r²SCAN+rVV10 predicts that Th2AlH5 in I4/mcm has a majority-minus-minority spin polarisation of the current of 0.0 %, an rms group velocity of electrons at the Fermi energy of 4.93 10⁵ m/s, a lowest plasma frequency ω_p along any direction of 1.90 eV, a resistivity–MFP product of 45.7 10⁻¹⁶ Ω m², a resistivity times electron mean free path along the axis where the product is smallest of 39.8 10⁻¹⁶ Ω m² and a ρ × λ (worst-case axis) of 64.8 10⁻¹⁶ Ω m².